Calculated properties

thorium oxyselenide (space group No. 129), V_Th; r2SCAN with HSE06 band edges (remark: further charges may be stable); charge-state transition level (4−/0) referenced to the VBM 0.54 eV; charge-state transition level (4−/0) under the CBM 1.07 eV